We ran RPBE on diffusion of the N self-interstitial along the (10-13) twin boundary in WC-type TaN (remark: not checked against measurements) and found that its segregation energy referenced to the identical defect in bulk TaN (negative values favor segregation) is -4.09 eV.